First-principles data

Crystal; Space group; Case; Functional; Remark; Result
WOF3 (0 0 1); No. 19; outermost layer a half-occupied layer of F, subsurface W, OF, OF, W, 4 F and W; r2SCAN+U; -; shift of the outer F atoms toward the vacuum, relative to the slab midplane 0.14 angstrom
Ti3Sr2O8; No. 12; -; DFT (r2SCAN); -; "energy above the ground-state hull 46 meV per atom; E_coh 6.48 eV per atom; density 4.29 g/cm^3"
2H-MoS2; -; yttrium at the molybdenum position; r2SCAN+rVV10 with HSE06 band edges; further charges may be stable; number of unpaired spins in charge state 0 1
InZn2PN4 (1 1 0); No. 31; outermost layer In, subsurface N; DFT (r2SCAN); -; "energy of occupied surface states above the valence band maximum 0.10 eV; lowest empty surface level below the bottom of the conduction band 0.20 eV; scalar surface stress ½ Tr f (positive if tensile) -0.2 N/m"
Pd2Mg5 (0001); No. 194; outermost layer a half-occupied layer of Mg, subsurface 3 Mg; DFT (r2SCAN); -; γ_surf 0.88 J m-2
Fe4TiSc; No. 216; neutral iron-site vacancy, Fe-rich regime; DFT (r2SCAN); -; defect formation energy 2.79 eV
C2H20CuLi2N6O22P6 (1 0 0); No. 2; outermost layer H2O, subsurface O, from the bulk band edges; r2SCAN+rVV10; -; CBM depth below vacuum 4.81 eV
Ru2SeS3 (0 0 1); No. 4; outermost layer SeS, subsurface 2 Ru; DFT (r2SCAN); -; "shift of the outer S atoms toward the vacuum, relative to the slab midplane -0.09 angstrom; shift of the outer Se atoms toward the vacuum, relative to the slab midplane 0.07 angstrom"
TiAlCe3S7 (10-11); No. 173; outermost layer a half-occupied layer of S, subsurface a half-occupied layer of S and Ti, from the bulk band edges; DFT (r2SCAN); -; CBM depth below vacuum 4.43 eV
half-Heusler NbCoSb; F-43m; neutral Nb vacancy, Nb-rich; DFT (r2SCAN); -; defect formation energy -2.10 eV
Tl2O; No. 166; -; r2SCAN+rVV10; -; "energy cost of exfoliation per unit area (ΔE_exf) 23.1 meV/Å²; exfoliation energy 82 meV per atom; monolayer IP 5.07 eV"
HgCN2 (0 1 0); No. 14; outermost layer CN2, subsurface Hg, from the bulk band edges; hybrid DFT (HSE06); -; ionization potential (IP) 7.27 eV